Computed values

| crystal | system | method | remark | result |
|---|---|---|---|---|
| amorphous In-Ga-Zn oxide (In:Ga:Zn = 2:1:2) | Zn atom (bonded to 4 O; 3.79 Å from the defect) at an O vacancy (charge 0; the missing O was bonded to 1 In, 1 Ga and 1 Zn; nearest metals Ga at 1.7 Å, Zn at 1.8 Å, Zn at 2.6 Å, In at 2.9 Å and Ga at 3.7 Å) | LAK on r2SCAN geometries | such values missed their lab check; a learned potential made the glass | ⁶⁷Zn NQCC (C_Q) 23.5 MHz |
| Ga-Zn-O in the amorphous phase (Ga:Zn at. ratio 1:1) | Zn atom (bonded to 4 O and 1 H; to 4 O without the defect; 1.73 Å from the defect) at an O vacancy with one H 2.2 Å away (charge -1; as H on metal; the missing O was bonded to 2 Ga and 2 Zn; the metals nearest to the vacant site are Ga at 1.4 Å, Ga at 1.6 Å, Zn at 2.1 Å, Zn at 2.6 Å and Zn at 2.7 Å) | LAK on r2SCAN geometries | such values missed their lab check; a learned potential made the glass; metals trap two of the electrons; the sign means little, as η is near 1 | ⁶⁷Zn NQCC (C_Q) -13.6 MHz |
| amorphous In-Ga-Zn-O (In:Ga:Zn = 5:1:6) | Zn atom (bonded to 4 O; 3.77 Å from the defect) at an O vacancy (charge 0; the missing O was bonded to 2 In and 1 Ga; nearest metals In at 1.6 Å, Ga at 1.7 Å, In at 2.4 Å, Zn at 3.3 Å and In at 3.6 Å) | LAK on r2SCAN geometries | such values missed their lab check; a learned potential made the glass; it may ionize in a larger cell | ⁶⁷Zn NQCC (C_Q) -22.6 MHz |
| In-Zn-O in the amorphous phase (In:Zn at. ratio 1:5) | Zn atom (bonded to 4 O; 3.76 Å from the defect) at an O vacancy holding one H (charge +1; as H on metal; the missing O was bonded to 2 In and 2 Zn; nearest metals Zn at 1.9 Å, In at 2.2 Å, In at 2.4 Å, Zn at 2.7 Å and Zn at 3.6 Å) | HSE06 on r2SCAN geometries | such values missed their lab check; a learned potential made the glass | ⁶⁷Zn NQCC (C_Q) 14.3 MHz |
| amorphous In-Ga-Zn oxide (In:Ga:Zn = 5:1:3) | Zn atom (bonded to 4 O; 3.85 Å from the defect) at interstitial H (charge -1; as a hydroxyl; nearest metals In at 2.3 Å, Zn at 2.5 Å, In at 2.5 Å, In at 2.7 Å and Zn at 3.0 Å) | DFT-r2SCAN | such values missed their lab check; a learned potential made the glass; metals trap two of the electrons, and in HSE06 such forms are almost never as stable as charge +1; includes a lasting rearrangement of the glass | ⁶⁷Zn NQCC (C_Q) 20.6 MHz; quadrupole asymmetry parameter η 0.48 |
| Ga-Zn-O in the amorphous phase (Ga:Zn at. ratio 2:1) | Zn atom (bonded to 4 O at 1.85 to 2.09 Å), quenched structure 8, no defects | LAK on r2SCAN geometries | such values missed their lab check; a learned potential made the glass | ⁶⁷Zn NQCC (C_Q) -26.8 MHz |
| amorphous In-Ga-Zn-O (In:Ga:Zn = 2:1:3) | Zn atom (bonded to 4 O and 1 H; to 5 O without the defect; 2.15 Å from the defect) at an O vacancy holding one H (charge -1; as H on metal; the missing O was bonded to 1 In and 3 Zn; nearest metals Zn at 2.0 Å, Zn at 2.2 Å, In at 2.2 Å, Zn at 2.4 Å and Zn at 3.2 Å) | LAK on r2SCAN geometries | such values missed their lab check; a learned potential made the glass; it may ionize in a larger cell; metals trap two of the electrons, and in HSE06 such forms are almost never as stable as charge +1 | ⁶⁷Zn NQCC (C_Q) -25.6 MHz |
| Ga-Zn-O in the amorphous phase (Ga:Zn at. ratio 1:5) | Zn atom (bonded to 4 O at 1.92 to 2.02 Å), quenched structure 3, no defects | r2SCAN with semicore states | such values missed their lab check; a learned potential made the glass | ⁶⁷Zn NQCC (C_Q) 19.8 MHz |
| InGaZnO4 in the amorphous state | Zn atom (bonded to 4 O; 3.21 Å from the defect) at an O vacancy with one H 3.5 Å away (charge -1; as H on metal; the missing O was bonded to 3 In and 1 Zn; the metals nearest to the vacant site are Zn at 1.5 Å, Zn at 1.7 Å, Zn at 1.8 Å, Zn at 2.4 Å and Zn at 3.2 Å) | HSE06 on r2SCAN geometries | such values missed their lab check; a learned potential made the glass; metals trap two of the electrons, and in HSE06 such forms are almost never as stable as charge +1; includes a lasting rearrangement of the glass | ⁶⁷Zn NQCC (C_Q) 21.2 MHz |
| amorphous In-Ga-Zn oxide (In:Ga:Zn = 3:1:2) | Zn atom (neighbours O at 2.00, 2.03, 2.07, 2.08 and 2.08 Å; nearest metal Zn at 2.95 Å; 2.66 Å from the defect) at interstitial H (charge +1; as a hydroxyl; nearest metals Zn at 2.4 Å, Zn at 2.5 Å, Zn at 2.7 Å, Zn at 2.8 Å and Ga at 3.1 Å) | LAK on r2SCAN geometries | such values missed their lab check; a learned potential made the glass | ⁶⁷Zn NQCC (C_Q) -17.3 MHz; quadrupole asymmetry parameter η 0.68 |
| amorphous In-Ga-Zn oxide (In:Ga:Zn = 2:3:1) | Zn atom (bonded to 4 O; to 5 O without the defect; 2.14 Å from the defect) at an O vacancy (charge +2; the missing O was bonded to 2 Ga and 1 Zn; nearest metals Ga at 2.0 Å, Zn at 2.1 Å, Zn at 2.7 Å, Ga at 3.2 Å and Ga at 3.2 Å) | DFT-r2SCAN | such values missed their lab check; a learned potential made the glass; includes a lasting rearrangement of the glass | ⁶⁷Zn NQCC (C_Q) -12.0 MHz; quadrupole asymmetry parameter η 0.38 |
| amorphous In-Ga-Zn oxide (In:Ga:Zn = 1:1:4) | Zn atom (bonded to 3 O; to 4 O without the defect; 1.76 Å from the defect) at an O vacancy holding one H (charge -1; as H on metal; the missing O was bonded to 1 In and 2 Zn; nearest metals Zn at 1.6 Å, Zn at 1.8 Å, In at 1.8 Å, Zn at 2.8 Å and In at 2.9 Å) | HSE06 on r2SCAN geometries | such values missed their lab check; a learned potential made the glass; metals trap two of the electrons, and in HSE06 such forms are almost never as stable as charge +1 | ⁶⁷Zn NQCC (C_Q) 18.3 MHz |
| In-Zn-O in the amorphous phase (In:Zn at. ratio 1:3) | Zn atom (bonded to 4 O; 2.70 Å from the defect) at interstitial H (charge -1; as a hydroxyl; nearest metals Zn at 2.3 Å, Zn at 2.5 Å, Zn at 2.7 Å, In at 2.7 Å and In at 2.7 Å) | HSE06 on r2SCAN geometries | such values missed their lab check; a learned potential made the glass; it may ionize in a larger cell; metals trap two of the electrons, and in HSE06 such forms are almost never as stable as charge +1 | ⁶⁷Zn NQCC (C_Q) 24.3 MHz |
| Ga-Zn-O in the amorphous phase (Ga:Zn at. ratio 1:2) | Zn atom (bonded to 4 O; 2.31 Å from the defect) at an O vacancy (charge 0; the missing O was bonded to 1 Ga and 3 Zn; nearest metals Zn at 1.6 Å, Zn at 1.7 Å, Ga at 1.8 Å, Zn at 2.3 Å and Zn at 3.5 Å) | LAK on r2SCAN geometries | such values missed their lab check; a learned potential made the glass | ⁶⁷Zn NQCC (C_Q) 29.4 MHz |
| In-Zn-O in the amorphous phase (In:Zn at. ratio 1:1) | Zn atom (bonded to 4 O; 2.73 Å from the defect) at an O vacancy (charge +2; the missing O was bonded to 2 In and 2 Zn; nearest metals In at 2.1 Å, In at 2.2 Å, Zn at 2.4 Å, Zn at 2.7 Å and Zn at 3.3 Å) | DFT-r2SCAN | such values missed their lab check; a learned potential made the glass | ⁶⁷Zn NQCC (C_Q) -32.8 MHz; quadrupole asymmetry parameter η 0.77 |
| In-Zn-O in the amorphous phase (In:Zn at. ratio 2:1) | Zn atom (bonded to 4 O at 1.94 to 1.98 Å), quenched structure 3, no defects | r2SCAN with semicore states | such values missed their lab check; a learned potential made the glass | ⁶⁷Zn NQCC (C_Q) 18.6 MHz |